ZnNaRb2Cl5 (Cmc21)
functional: r2SCAN+rVV10
energy separation ΔE to the next valence band: 0.00 eV

TiPb4O6 (Cc)
functional: DFT-r2SCAN
energy separation ΔE to the next valence band: 0.15 eV